F at an interstitial site next to F at an interstitial site in Ge (at the measured lattice, charge 0, atom: Ge with 2 F at 1.94 to 2.15 Å and 3 Ge at 2.42 to 2.44 Å, 1.9 Å from the defect) was studied in PBEsol ΔSCF on r2SCAN geometries (remark: such values missed their lab check; one k-point can split like atoms by about 0.3 eV), where its core-level Ge 2p binding-energy shift (relative to the perfect crystal) equals 0.63 eV.